Calculated properties

At the r2SCAN level, Y2Ga6Al (No. 164) shows an average Y Bader charge of 1.58 e, an average Ga Bader charge of -0.72 e and an average Al Bader charge of 1.19 e.

According to r2SCAN, FeCo6 (No. 12) has an average Fe Bader charge of 0.26 e and an average Co Bader charge of -0.04 e.

According to r2SCAN, Nb4Mo11B20 (No. 71) has an average Nb Bader charge of 1.46 e, an average Mo Bader charge of 0.77 e and an average B Bader charge of -0.71 e.

According to r2SCAN, CrPt8Ga2 (No. 12) has an average Cr Bader charge of 1.18 e, an average Pt Bader charge of -0.39 e and an average Ga Bader charge of 0.97 e.

According to r2SCAN, NdZnB5O10 (P21/c) has an average Nd Bader charge of 2.33 e, an average Zn Bader charge of 1.43 e, an average B Bader charge of 2.43 e and an average O Bader charge of -1.59 e.

At the r2SCAN level, ordered Sr0.5Ca0.5IrN (No. 115) shows an average Sr Bader charge of 1.47 e, an average Ca Bader charge of 1.48 e, an average Ir Bader charge of -0.15 e and an average N Bader charge of -1.32 e.

At the r²SCAN+rVV10 level, Ba2SnTe2S2 (P21/m) shows an average Ba Bader charge of 1.48 e, an average Sn Bader charge of 1.10 e, an average Te Bader charge of -0.87 e and an average S Bader charge of -1.16 e.

At the r2SCAN level, La3BiO6 (No. 148) shows an average La Bader charge of 2.12 e, an average Bi Bader charge of 1.86 e and an average O Bader charge of -1.37 e.

At the r2SCAN level, NbRhAs (No. 62) shows an average Nb Bader charge of 1.20 e, an average Rh Bader charge of -0.57 e and an average As Bader charge of -0.64 e.

At the r²SCAN+rVV10 level, ZnSn3Sb4 (No. 160) shows an average Zn Bader charge of 0.30 e, an average Sn Bader charge of 0.34 e and an average Sb Bader charge of -0.33 e.

According to r²SCAN+U, SrCr2O4 (No. 59) has an average Sr Bader charge of 1.62 e, an average Cr Bader charge of 1.82 e and an average O Bader charge of -1.32 e.

According to r2SCAN, YBi3Mo2O12 (No. 15) has an average Y Bader charge of 2.28 e, an average Bi Bader charge of 2.05 e, an average Mo Bader charge of 2.73 e and an average O Bader charge of -1.16 e.

According to r2SCAN, TiPd12Sb3 (No. 123) has an average Ti Bader charge of 1.59 e, an average Pd Bader charge of -0.28 e and an average Sb Bader charge of 0.59 e.

According to r2SCAN, CaAu2 (No. 74) has an average Ca Bader charge of 1.47 e and an average Au Bader charge of -0.73 e.

According to r²SCAN+rVV10, Cs2CeSc2S6 (No. 12) has an average Cs Bader charge of 0.82 e, an average Ce Bader charge of 1.97 e, an average Sc Bader charge of 1.89 e and an average S Bader charge of -1.23 e.

At the r2SCAN level, LaCr2C2 (No. 70) shows an average La Bader charge of 1.43 e, an average Cr Bader charge of 0.99 e and an average C Bader charge of -1.70 e.